According to ωB97M-V//ωB97X-D3(BJ), gaseous TaCl2Br (name: bromodichlorotantalum) (remark: a ground state's spin is unsure) has a Ta 5d contribution to the orbital from which the electron is removed in vertical ionisation of 75 %, a Br 4p contribution to the orbital from which the electron is removed in vertical ionisation of 15 %, a Cl 3p contribution to the orbital from which the electron is removed in vertical ionisation of 5 %, a fraction of the orbital vacated by vertical ionization not spanned by the occupied free-atom shells of 5 % and an RMS radius of the vertically ionized orbital of 1.6 Å.

According to ωB97M-V//ωB97X-D3(BJ), gaseous TaI4 (name: tantalum tetraiodide) has a Ta 5d contribution to the orbital from which the electron is removed in vertical ionisation of 64 %, an I 5p contribution to the orbital from which the electron is removed in vertical ionisation of 31 %, a fraction of the orbital vacated by vertical ionization not spanned by the occupied free-atom shells of 4 % and an RMS radius of the vertically ionized orbital of 2.0 Å.

At the ωB97M-V//ωB97X-D3(BJ) level, gaseous TaCl(OH) (name: chloro(hydroxo)tantalum) (remark: a ground state's spin is unsure) shows a Ta 5d contribution to the orbital from which the electron is removed in vertical ionisation of 97 % and an RMS radius of the vertically ionized orbital of 1.3 Å.

According to ωB97M-V//ωB97X-D3(BJ), gaseous TaBr2 (name: tantalum dibromide) (remark: a ground state's spin is unsure) has a Ta 5d contribution to the orbital from which the electron is removed in vertical ionisation of 97 % and an RMS radius of the vertically ionized orbital of 1.3 Å.